{"compound": "rhombohedral C5 Ti4 W1", "space_group": "R-3m", "system": "+2% [0001] uniaxial strain", "method": "PBEsol", "lattice parameter along the a axis [Å]": 3.023, "c-axis lattice parameter [Å]": 38.12, "calculated density [g/cm³]": 7.187, "mean NN distance [Å]": 2.151, "distance from titanium to the closest atom in its first coordination shell [Å]": 2.142, "longest Ti bond length in the first coordination shell [Å]": 2.172}
{"compound": "rhombohedral silver cobalt oxide (AgCoO2)", "space_group": "R-3m", "method": "LAK", "calculated minimum vertical band gap [eV]": 1.218}